formula & symmetry & system & theory & remark & specific surface energy [J/m^2] \\
\hline
FeNi2Rh & I4/mmm, No. 139 & (100) surface, slab thickness = 3.6 Å & HSE06 hybrid DFT & doubtful: it includes the strain energy of another functional's geometry & 2.02 \\